Calculated properties

Q: What does LAK on r2SCAN geometries give for an O atom (bonded to 2 In and 1 Zn at 1.88 to 2.10 Å) in InGaZnO4 quenched into the amorphous state at 270 K ps⁻¹ (defect-free, quenched sample 8) (remark: such values missed their lab check; a learned potential made the glass)?
A: The electric quadrupole coupling constant C_Q of the O-17 nucleus is 3.91 MHz.